Simulation summary

Q: What does PET-OMat-S (machine-learned potential) give for tetragonal Mg₄MnSe₄Te (I4̄)?
A: The lowest optical phonon at the zone centre (negative if imaginary) is 70.90 cm⁻¹.

Task: estimate the r²SCAN result for Mg4CdHgZn2Se8 (Pm).
Answer: electron effective mass 0.15 m_e

Q: What does MACE-MPA-0 (machine-learned potential) give for Ir2Bi5O12 (C2/m) (remark: without LO-TO splitting)?
A: The highest zone-center phonon is 498 cm-1.

Task: estimate the PET-OMat-S (machine-learned potential) result for tetragonal Mn₂Pd₃Al (P4mm).
Answer: volume 15.0 Å³/atom

Q: What does r²SCAN give for cubic Mn3Ga (Fm-3m) (+3% biaxial strain in the (111) plane, other dimensions held)?
A: The density of states within about 0.2 eV of the Fermi level is 0.551 states/eV per atom, the mean Fermi velocity is 4.293 10⁵ m/s, the spin polarisation near the Fermi level is -5.98 % and the largest spin moment on one atom is 3.785 μB.
Experiment gives unstrained Mn3Ga (D0_22, I4/mmm) an ordered moment of 3.29 μB (for Mn, 2b site, total magnitude, tilted 21 deg from c-axis, neutron diffraction).

Task: estimate the r²SCAN result for tetragonal Y₆In₂CN (P4/mmm).
Answer: volume 23.0 Å³/atom

Task: estimate the PBEsol+D3 result for LiCdI3 (C2/m) (+0.8% uniaxial strain along [100]).
Answer: calculated band gap 2.59 eV

Task: estimate the GGA-PBEsol result for tetragonal FeCo₅Ga₄ (P4/mmm) ((100) plane strained biaxially by +0.8%).
Answer: lattice constant c 14.26 Å, density 9.127 g/cm³, mean distance to the nearest neighbour 2.451 Å, shortest distance from Fe to its first shell of neighbours 2.420 Å, longest distance from Fe to its first shell of neighbours 2.420 Å and strain normal to the (100) plane -0.996 %

Task: estimate the r²SCAN+SOC result for tetragonal NpAsTe (P4/nmm) (uniaxially strained by +1% along [001]).
Answer: calculated band gap 0.00 eV

Q: What does B1WC give for C2HgN2Se2 (C2/m) (at 1 GPa)?
A: The calculated smallest direct gap is 3.042 eV.

Q: What does GGA-PBEsol give for tetragonal MnPtGa₂ (P4/mmm) (remark: not the ground state)?
A: The lowest optical phonon at the zone centre (negative if imaginary) is 61.03 cm⁻¹.

Task: estimate the LDA result for Mg4CuGa (I422).
Answer: reflectance at 589 nm 82.26 %, refractive index at 589 nm 1.443, extinction coefficient at 589 nm 5.154, refractive index at 193 nm 0.324 and extinction coefficient at 193 nm 1.650

Q: What does v2-sregTM give for carbon dioxide phase I (under an applied pressure of 2 GPa)?
A: The electron effective mass is 0.71 m_e.

Task: estimate the PBEsol+SOC result for hexagonal Na₂Ag₂GeSn (P6̄m2).
Answer: density of states within about 0.2 eV of the Fermi level 0.375 states/eV per atom

Q: What does GAM give for GaSb2Se (R3m) (+5.4% shear strain between [0001] and [11-20])?
A: The density of states within about 0.2 eV of the Fermi level is 0.394 states/eV per atom and the mean Fermi velocity is 5.516 10⁵ m/s.

Q: What does PET-OMat-S (machine-learned potential) give for triclinic La₄ScGa₃O₁₂ (P1̄)?
A: The volume is 12.6 Å³/atom.

Q: What does r²SCAN+D3(BJ) give for C14H12F12I2N2 (P-1)?
A: The lowest optical phonon at the zone centre (negative if imaginary) is 27.21 cm⁻¹.

Task: estimate the PET-MAD-S 1.6 (machine-learned potential) result for Rb2CaMgSb2 (P-4m2).
Answer: formation energy -0.87 eV/atom

Q: What does GGA-PBEsol give for NdZnAl (P-62m) (remark: doubtful)?
A: The density of states within about 0.2 eV of the Fermi level is 1.805 states/eV per atom.

Task: estimate the r²SCAN result for cubic Ir₇Sn (Fm3̄m).
Answer: volume 14.9 Å³/atom

Task: estimate the LDA result for orthorhombic TaPt₃ (Pmmn) (lattice parameters set to TaAu₃ values).
Answer: density of states within about 0.4 eV of the Fermi level 0.627 states/eV per atom

Q: What does PBEsol+SOC give for rhombohedral CrGaB₂O₆ (R3̄)?
A: The magnetic moment is 0.30 μB/atom.

Q: What does r²SCAN give for hexagonal Co₆BSiGe (P6̄) (ferromagnetically ordered)?
A: The calculated band gap is 0.00 eV.

Q: What does GGA-PBEsol give for tetragonal MgY₂Ni₄Si₃ (P4̄m2)?
A: The volume is 15.1 Å³/atom.

Task: estimate the HSE06 result for hexagonal Ni₇Cu₂ (P6̄2m).
Answer: calculated band gap 0.00 eV

Task: estimate the BLYP result for tetragonal Ca₂Ir₃As₄ (P4mm).
Answer: density of states within about 0.2 eV of the Fermi level 0.386 states/eV per atom

Q: What does GGA-PBEsol give for monoclinic Zn₃SeTe₂ (Cc)?
A: The hole mass (harmonic mean over directions) is 0.219 m_e.

Task: estimate the r²SCAN result for tetragonal Lu₃PdNi₂ (P4/mmm).
Answer: density of states within about 0.2 eV of the Fermi level 0.571 states/eV per atom

Q: What does r²SCAN give for tetragonal PdNi₂Si₂ (I4/mmm)?
A: The reflectance at 589 nm is 59.32 %, the refractive index at 589 nm is 2.892, the extinction coefficient at 589 nm is 3.645, the refractive index at 193 nm is 1.681 and the extinction coefficient at 193 nm is 1.979.

Q: What does PET-MAD-S 1.6 (machine-learned potential) give for Ag5SbS4 (C2/m) (remark: without LO-TO splitting)?
A: The highest zone-center phonon is 282 cm-1.

Q: What does HSE06+D3 give for In3GaTeSe2S (P2/m)?
A: The calculated band gap is 1.19 eV.

Q: What does MACE-MPA-0+D3(BJ) (machine-learned potential) give for Pb2HfTiO6 (Fm-3m)?
A: The formation energy is -2.63 eV/atom.